compound; case; functional; remark; ¹¹⁵In nuclear quadrupole coupling constant (C_Q) [MHz]
amorphous InGaZnO4 quenched at 270 K/ps; "In atom (bonded to 5 O; to 6 O without the defect; 2.35 Å from the defect) at an O vacancy (charge +2; the missing O was bonded to 1 In and 2 Ga; nearest metals Ga at 1.6 Å, Ga at 2.1 Å, In at 2.3 Å, In at 3.3 Å and Zn at 3.6 Å)"; LAK on r2SCAN geometries; "such values missed their lab check, which had only other elements; a learned potential made the glass; includes a lasting rearrangement of the glass"; 159